First-principles data

Formula, System, Method, Remark, Result
Si(100)-2×1 with the dangling bond of every dimer atom saturated by one F, "etch step (*Si)2CF2 + HF(g) → (*Si)CHF2 + *SiF (HF breaking the C-Si back bond; once the site has reacted with 1 F2; C in place of the reacting Si atom), 1.18 nm² surface cell", transition-state theory on HSE06-D3(BJ)//r²SCAN+rVV10 with a CCSD(T) cluster correction, r2SCAN+rVV10 missed its lab check on barriers, "log10 reaction rate (s⁻¹ per free site, from gas, 1 Torr, 25 °C) -32.7; log10 reaction rate (s⁻¹ per free site, from gas, 1 Torr, 250 °C) -17.4; log10 reaction rate (s⁻¹ per free site, from gas, 1 Torr, 600 °C) -9.1; common logarithm of the rate coefficient in s⁻¹ for crossing the barrier from the adsorbed state at 25 °C -26.4; common logarithm of the rate coefficient in s⁻¹ for crossing the barrier from the adsorbed state at 250 °C -9.8"
H-passivated Ge(001)-(2×1), "reaction SiCl2(g) + H* → SiHCl2* (insertion in a surface bond) at a surface Ge atom, 2.56 nm² surface cell", transition-state theory on HSE06-D3(BJ)//r²SCAN+rVV10, not checked against measurements, "base-10 logarithm of the per-site rate (s⁻¹, per free site) of barrier crossing from the gas at 1 Torr and 300 °C 2.9; base-10 logarithm of the per-site rate (s⁻¹, per free site) of barrier crossing from the gas at 1 Torr and 400 °C 2.7; base-10 logarithm of the per-site rate (s⁻¹, per free site) of barrier crossing from the gas at 1 Torr and 500 °C 2.6; log10 of the rate coefficient in s⁻¹ for crossing the barrier out of the adsorbed state at 300 °C 7.2; log10 of the rate coefficient in s⁻¹ for crossing the barrier out of the adsorbed state at 400 °C 8.0; log10 of the rate coefficient in s⁻¹ for crossing the barrier out of the adsorbed state at 500 °C 8.7"
"Cl-covered Si(001)-2×1, with one Ge atom just under the site", "reaction SiCl2(g) + Cl* → SiCl3* (insertion in a surface bond) at a surface Si atom, 2.36 nm² cell", transition-state theory on RPBE//r²SCAN+rVV10, not checked against measurements, "base-10 logarithm of the per-site rate (s⁻¹, per free site) of barrier crossing from the gas at 1 Torr and 400 °C -6.9; base-10 logarithm of the per-site rate (s⁻¹, per free site) of barrier crossing from the gas at 1 Torr and 600 °C -5.0; base-10 logarithm of the per-site rate (s⁻¹, per free site) of barrier crossing from the gas at 1 Torr and 800 °C -3.7; base-10 logarithm of the per-site rate (s⁻¹, per free site) of barrier crossing from the gas at 1 Torr and 1000 °C -2.8"
α-cristobalite SiO2(101) with 4.9 single silanols per nm², "reaction O-H* + NbF5 → O-NbF4* + HF (first ligand exchange), 1.63 nm² cell", transition-state theory on HSE06-D3(BJ)//r²SCAN+rVV10 with a ωB97M-V cluster correction, r2SCAN+rVV10 missed its lab check on barriers; the products lie above the transition state, "log10 reaction rate (s⁻¹ per free site, from the gas, 1 Torr, 400 °C) 4.1; common logarithm of the rate coefficient in s⁻¹ for reaction from the adsorbed state at T = 100 °C 3.0; common logarithm of the rate coefficient in s⁻¹ for reaction from the adsorbed state at T = 200 °C 4.8; common logarithm of the rate coefficient in s⁻¹ for reaction from the adsorbed state at T = 300 °C 6.1; common logarithm of the rate coefficient in s⁻¹ for reaction from the adsorbed state at T = 400 °C 6.9"